Calculated properties

compound	space group	case	functional	remark	result
beta-Si3N4	-	Al interstitial (Al_i)	r2SCAN	may be far off, from a poor partition	Bader charge of the Al atom in charge state +3 2.43 e; Bader charge of the Al atom in charge state +2 1.69 e; Bader charge of the Al atom in charge state +1 2.51 e; Bader charge of the Al atom in charge state -3 2.51 e; Bader charge of the Al atom in charge state -4 2.51 e; Bader charge of the Al atom in charge state -5 2.50 e
reaction Ta(N(CH3)2)3(NH2)* → Ta(N(CH3)2)3(NH)* + H* on N-terminated ε-TaN(10-11)	-	-	r²SCAN+rVV10//rev-vdW-DF2	this method puts whole depositions too far uphill	energy change of the surface reaction, each species adsorbed on its own -1.30 eV
TiBr4 adsorbate on a bare germanium (100) substrate, p(2×2) buckled-dimer surface	-	coverage 0.78 per nm², intact	r²SCAN+rVV10	-	surface deformation energy 0.51 eV; adsorbate deformation energy 1.62 eV; interaction energy of adsorbate and substrate frozen in their adsorbed geometries -3.58 eV; nonlocal vdW term of the adsorption energy -0.51 eV; ΔZPE of adsorption 0.00 eV; highest harmonic wavenumber of the adsorbate 361 cm^-1
monoclinic HfO2	-	Ru interstitial (Ru_i), net spin 0 μB at charge 0 and 1 μB at charge -1, in a metastable form at charge 0	DD-r²SCAN	a lower electronic state was found; one charge is never the lowest (negative U); such values missed their lab check	vertical emission energy for radiative electron capture at charge state 0 0.11 eV; vertical excitation energy from the defect level to the CBM, initial charge state -1 3.32 eV
monoclinic HfO2 (P21/c) alloyed with Ce at 12.5% of the metal sites	-	clamped to the polar phase's (001) plane at +2% biaxial strain, in its own lowest orientation, one quasi-random Hf28Ce4O64 cell	r²SCAN+rVV10	-	crystallographic density 9.617 g/cm^3; effective IR-active phonon frequency 325 cm^-1
reaction Ni(Cp)* + H* → Ni* + CpH* on Ni(111)	-	-	optB88-vdW//rev-vdW-DF2	this method puts whole depositions too far uphill	energy change of the surface reaction, each species adsorbed on its own 0.80 eV
InGaZnO4	P2/m	Os on Ga's site, Ga and Zn ordered in rows, charge +3, spin 1, about Cs symmetry, nucleus: O with 1 Os at 1.76 Å and 2 Zn at 2.15 Å, 1.76 Å from the atom with the most spin	PBEsol on HSE06 geometries	-	Fermi contact hyperfine coupling a_iso of ¹⁷O -3.28 MHz; anisotropic part b of the ¹⁷O hyperfine interaction (A∥ = a_iso + 2b) -13.9 MHz; ¹⁷O quadrupole coupling constant 5.88 MHz; site spin magnetisation (Voronoi-cell integration) 0.166 electrons
TaN(001)/a-SiO2/TaN(001) (+4.0 O/nm²)	-	Si atom (bonded to 4 O at 1.61 to 1.65 Å; 5.5 Å into the amorphous SiO2 from the electrode's outer plane) in a stack	r²SCAN ΔSCF	atoms' shifts narrowly missed their lab check; one small model of the interface; the shift's zero is unsure by a few tenths of an eV; the frozen core made Si's shifts 12% too large in test molecules	Si 2p binding energy shift relative to the average in amorphous SiO2 at 3 to 5.5 Å from the metal 0.29 eV